First-principles data

GaN, +2.4% biaxial strain in the (11-20) plane; r2SCAN; strain energy 15.33 meV/atom; average in-plane stress (tensile positive) 9.106 GPa